V_O with added F near the a-ZrO₂/a-SiO₂ interface, within non-crystalline ZrO₂, 1.2 Å from interface no. 1 by HSE06 (remark: one site in one model; its depth differs with its charge) -> total spin magnetic moment (q = +1) 0.00 μ_B, nearest-neighbor distance of the F atom, to Zr, charge state +1 2.078 angstrom, atomic charge of F in the intrinsic atomic orbital basis, charge state +1 -0.49 e
Si(100)-(2×1), with one Br on each dimer atom, etch step (*Si)2(*SiBr)SiBr + Br(g) → (*Si)2SiBr2 + *SiBr• (Br• breaking the Si-Si dimer bond), 1.18 nm² cell by rev-vdW-DF2//r2SCAN+rVV10 (remark: not checked against measurements; the product isn't quite the equation's; without the halogen atom's spin-orbit coupling) -> energy of reaction at the most stable site found, referenced to the separated reactants -0.46 eV
undercoordinated C site (three Si neighbors, one dangling bond) to which O has been added near the boundary between SiO₂ and the polar planes of 4H-SiC, 0.9 Å from the SiO₂/4H-SiC(000-1) C-face interface (interface 2), on the 4H-SiC side by r2SCAN (remark: one site in one model; shallow levels aren't counted; a lower structure may be missing; the passivant also bonds to other atoms) -> favored charge state with the Fermi energy at the 4H-SiC VBM 1 e, stable charge state for EF at the 4H-SiC conduction band minimum -1 e
Rh(hfac)(ads) + O(ads) → Rh(CF₃C(O)CC(CF₃)O)(ads) + OH(ads) on Rh(100), hfac: hexafluoroacetylacetonate by harmonic transition-state theory on RPBE//rev-vdW-DF2 (remark: a bond is so stretched that an adsorbate may be little more than its pieces; the barrier may be too low, as DFT didn't follow the whole path) -> log10 of the forward reaction rate per site in s⁻¹ at unit coverages and 200 °C -0.3, log10 of the forward reaction rate per site in s⁻¹ at unit coverages and 300 °C 1.9, log10 of the forward reaction rate per site in s⁻¹ at unit coverages and 400 °C 3.5
the reaction O3* → O2* + O* on Ru(0001) precovered with 2.0 CH2CHCHCH2 per nm², 1.02 nm² cell by optB88-vdW//rev-vdW-DF2 (remark: the same calculation in rev-vdW-DF2 missed its lab check on clean surfaces' barriers; no saddle, as the path falls straight to the products; a reactant or product has no intact minimum; further bonds break past the saddle) -> maximum energy along the proposed reaction path, relative to the gas-phase reactant -3.89 eV
V_S + F near the interface of amorphous HfO₂ on single-layer MoS₂, within 1L MoS₂, 1.5 Å away from interface no. 1 by HISS (remark: one site in one model; one charge is only metastable; the same calculation in HSE06 missed its lab check) -> trap energy above the valence band of 1L MoS₂, -1/-2 transition 2.25 eV
gas-phase proton-transfer reaction WBr₅ + HCOOH → W(HCOO)Br₄ + HBr by ωB97X-D3(BJ) (ωB97X-V for some structures) -> ΔS of reaction at 1 bar and 298 K -32.5 J/(mol K), ΔZPVE from reactants to products -11.1 kJ mol⁻¹
amorphous phase of In-Ga-Zn-O with 1:4:1 cation stoichiometry, O atom (bonded to 2 Ga and 1 Zn; 3.05 Å from the defect) at an O vacancy (charge +2; the missing O was bonded to 2 Ga and 1 Zn; nearest metals Ga at 2.1 Å, Ga at 2.4 Å, Ga at 2.8 Å, Ga at 3.0 Å and Zn at 3.2 Å) by LAK on r2SCAN geometries (remark: such values missed their lab check; a learned potential made the glass) -> electric quadrupole coupling constant C_Q of the O-17 nucleus 5.44 MHz